First-principles data

| formula | space group | method | Re(ε) at 633 nm | imaginary relative permittivity (2nk) at 633 nm |
|---|---|---|---|---|
| rhombohedral ordered Y2AgGa0.5Al0.5 | R-3m | DFT-r2SCAN | -1.2 | 16 |
| tetragonal YAgAs2 | P4/nmm | DFT-r2SCAN | 4.5 | 13 |
| orthorhombic MgGaBi | Pnma | r2SCAN+rVV10 | -10 | 33 |
| orthorhombic Ti6Ge5 | Ibam | DFT-r2SCAN | 4.2 | 22 |